RuN2 (Pnnm) (+3% uniaxial strain along [001]) was studied in SCAN (remark: doubtful: the average over energy may be far from the value at the Fermi level itself, and can even change the other way), where its density of states within about 0.2 eV of the Fermi level equals 0.376 states/eV per atom.
InSnSb₂ (Cmmm, #65) (on the lattice of AuSnSb2) was studied in PBEsol, where its density of states within about 0.2 eV of the Fermi level equals 0.538 states/eV per atom.